Simulation summary

Nb2CoSi2 in C2/m
functional: MACE-MPA-0 (machine-learned potential)
lowest optical phonon at the zone centre (negative if imaginary): 120.6 cm⁻¹